Calculated properties

| Crystal | Space group | System | Functional | DOS near E_F (about ±0.2 eV) [states/eV per atom] |
|---|---|---|---|---|
| Sr2NiH5 (100) surface | I4mm | 7.8 Å film | optB88-vdW | 0.324 |